Simulation summary

With DFT-r2SCAN, we obtain for rhombohedral Cd₄SnO₅ (R3m, rhombohedral) (external pressure of 8 GPa) a calculated band gap of 0.0 eV.